{"compound": "HfTiP", "space_group": "Pnma", "method": "DFT (r2SCAN)", "PDOS(EF) of hafnium 5d orbitals per eV per atom of Hf": 0.58, "PDOS(EF) of titanium 3d orbitals per eV per atom of Ti": 1.35, "PDOS(EF) of phosphorus 3p orbitals per eV per atom of P": 0.069}